We ran r²SCAN on Cu5AgZn2 (Amm2) and found that its Ag-site V_zz is -1.75 ×10²¹ V/m² and its EFG asymmetry (Ag) is 0.22.
When Fe2P5O15 (Pc) is calculated with HSE, the largest sphere-integrated Fe moment magnitude is 4.11 Bohr magnetons.
When Zr2CuSb (P2_1/m) is calculated with r²SCAN, the shortest Cu–Sb bond length is 2.58 Å and the shortest Zr–Cu bond length is 2.75 Å.
We ran r²SCAN on ScNiAl2 (Cmcm) and found that its width of the energy range where the principal components of Re ε differ in sign is 0.00 eV and its mean interband ε″ (800–2500 nm) is 29.
We ran r²SCAN on CuTaF6 (I4/m) and found that its r²SCAN energy gap without spin-orbit interaction is 1.33 eV.
We ran r²SCAN on Sc6Cu7Zn16 (Fm-3m) and found that its average Bader volume of Sc is 13.0 Å3, its average Bader volume of Cu is 15.0 Å3 and its average Bader volume of Zn is 15.6 Å3.
We ran r²SCAN on SrMg2Ga2 (I4/mmm) and found that its bare conduction-electron plasma energy E_p is 5.12 eV, its minimum unscreened ħω_p over polarizations is 4.57 eV, its lowest plasmon energy ħω_pl is 11.82 eV, its plasmonic figure of merit −ε′/ε″ at 633 nm is 0.42, its fraction of incident sunlight absorbed by an opaque specimen is 41 % and its T_vis of a 10 nm film is 28 %.
We ran r²SCAN on LaPt2Sn (P6_3/mmc) and found that its La-site V_zz is -7.54 ×10²¹ V/m², its EFG asymmetry (La) is 0.00, its La quadrupolar coupling magnitude is 37.5 MHz, its frequency of the uppermost La NQR line is 8.05 MHz, its Sn-site V_zz is 12.1 ×10²¹ V/m² and its EFG asymmetry (Sn) is 0.00.
When Y4ScS7 (Cm) is calculated with r²SCAN, the average volume per atom is 22.1 Å³ per atom.
We ran r2SCAN+rVV10 shifted to the HSE06 gap on K2Nd2US6 (C2/m) and found that its n_∞ is 2.07, its high-frequency relative permittivity is 4.28, its RI at 589 nm is 2.14, its Δn(λ → ∞) is 0.166, its optical birefringence at 589 nm is 0.201 and its photon energy at which the direct absorption coefficient reaches 1 μm⁻¹ is 3.17 eV.
When Na3TcN3 (P2_1/c) is calculated with HSE, the computed E_g (direct) is 2.53 eV and the computed fundamental gap including spin–orbit effects is 2.35 eV.
We ran r²SCAN on Sr3MgPt8 (R3m) and found that its Mg-site V_zz is -0.20 ×10²¹ V/m², its EFG asymmetry (Mg) is 0.00, its Mg quadrupolar coupling magnitude is 0.986 MHz and its frequency of the uppermost Mg NQR line is 0.296 MHz.
We ran r2SCAN+rVV10 on Cs2Li2CeS4 (C2/m) and found that its average Bader volume of Cs is 36.3 Å3, its average Bader volume of Li is 3.5 Å3, its average Bader volume of Ce is 18.6 Å3 and its average Bader volume of S is 34.1 Å3.
When WMo5Rh6 (Cmmm) is calculated with r²SCAN, the W-site V_zz is 3.66 ×10²¹ V/m² and the EFG asymmetry (W) is 0.22.
When Pd5Bi6 (Immm) is calculated with r²SCAN, the plasma frequency ω_p is 5.29 eV, the v_F,rms is 7.73 ×10⁵ m/s, the product of resistivity and mean free path is 14.5 ×10⁻¹⁶ Ω m², the lowest plasma frequency ω_p is 4.82 eV, the highest plasma frequency ω_p in any direction is 5.60 eV and the ρλ along the most favorable axis is 13.7 ×10⁻¹⁶ Ω m².
When TlSr3RhO6 (R-3c) is calculated with r2SCAN shifted to the HSE06 gap, the computed absorption onset energy minus bandgap is 0.80 eV, the photon energy at which the direct absorption coefficient reaches 10 μm⁻¹ is 2.89 eV, the coefficient of direct absorption for 589 nm light is 0.043 per μm and the maximum theoretical PV efficiency for a 0.5-micrometer-thick absorber (direct absorption only) is 8.5 %.
When Sr2Au2Bi3 (C2/m) is calculated with r2SCAN+rVV10, the bare conduction-electron plasma energy E_p is 3.58 eV, the minimum unscreened ħω_p over polarizations is 2.43 eV, the lowest plasmon energy ħω_pl is 11.07 eV, the plasmonic figure of merit −ε′/ε″ at 633 nm is 0.26, the fraction of incident sunlight absorbed by an opaque specimen is 42 % and the T_vis of a 10 nm film is 29 %.
When LaMg2Au2Sn2 (R-3m) is calculated with r²SCAN, the N(E_F) is 0.28 per eV per atom.
When MnPd4Au (Cmmm) is calculated with r²SCAN, the average volume per atom is 15.3 Å³ per atom.
We ran r²SCAN on Sr2PdPtSn4 (Amm2) and found that its average volume per atom is 25.3 Å³ per atom.
We ran r²SCAN on Mg2VSbO6 (R3) and found that its heat of formation is -2.43 eV per atom.
When CuIn2Se4 (I-4) is calculated with r2SCAN+rVV10, the ε_2 at 3 eV excluding the intraband (Drude) term is 5.2 and the ε_2 at 5 eV excluding the intraband (Drude) term is 8.9.
We ran r²SCAN on ScRuZn2 (I4/mmm) and found that its K_0 is 137 GPa.
When Sr4Rh2HfO9 (P321) is calculated with HSE, the computed bandgap is 3.85 eV.